Compound & Functional & VBR [V] & E_max at breakdown [MV/cm] & log10 of the tunneling current density at breakdown [A/cm²] & e⁻ drift velocity at breakdown [10⁷ cm/s] \\
\hline
20 µm of 2H-AlGaN2, doped to 4e15 cm⁻³ & VASP (mBJ) & 7990 & 4.82 & -8.96 & 0.753 \\